compound & space group & case & method & result & experimental value \\
\hline
triclinic Mo$_{4}$S$_{35}$ & P-1 & - & r²SCAN+D4 & fractional area of the dominant set of symmetry-equivalent faces on the Wulff polyhedron 62 %; formation energy E$_{f}$ of 5 nm NPs -0.192 eV per atom & - \\
orthorhombic VCuS$_{3}$ & Pmn2$_{1}$ & (010) face & r2SCAN & ionization energy 5.87 eV & - \\
tetragonal SnIr$_{2}$TaZrSb & P-4m2 & - & a fit to the RPA's screening (on r²SCAN's bands) & inverse screening length 1.41 Å⁻¹ & - \\
LaHfTaO6 & P212121 & - & HSE06 & cell volume per atom 13.3 Å^3/atom & - \\
GeOF2 & Pnma & - & a fit to the RPA's screening (on r²SCAN's bands) & inverse screening length 1.45 Å⁻¹ & - \\
monoclinic ordered In$_{16}$SbTe$_{7.5}$S$_{15.5}$ & Cm & - & HSEsol & computed SOC-corrected band gap 1.19 eV; calculated density 4.48 g/cm3; decomposition energy (negative if stable) 52 meV per atom & - \\
trigonal Sn$_{2}$Cd$_{2}$TeI$_{6}$ & P-3m1 & H$_\text{i}$ defect & r²SCAN+rVV10, against HSE06's band edges & donor CTL below the CB minimum 1.20 eV; acceptor ionization energy 0.19 eV; deepest defect energy level (above the VBM or below the CBM, whichever is closer) 0.19 eV; formation energy of interstitial H⁺ with the Fermi level at the valence band maximum 1.72 eV & - \\
BiSnNb2S4 & P21/c & - & r²SCAN+rVV10 & cell volume per atom 21.5 Å^3/atom & - \\
trigonal Ti$_{3}$KN$_{4}$ & P3m1 & - & r2SCAN & modulus of rigidity 91 GPa; elastic modulus (E) 234 GPa & - \\
cubic GaLa$_{3}$N & Pm-3m & - & r2SCAN & compression modulus 70 GPa & - \\
Ni2P & P-62m & - & r²SCAN+rVV10 & calculated density 7.61 g/cm3; cohesive energy 4.96 eV per atom; density of states at the Fermi energy 0.632 per eV per atom & density = 7.2 g/cm³ (pycnometry) \\
PdPtRu2Te8 & P-1 & - & r²SCAN+rVV10 & calculated density 9.12 g/cm3; decomposition energy (negative if stable) 76 meV per atom; cohesive energy 3.99 eV per atom; density of states at the Fermi energy 0.68 per eV per atom & - \\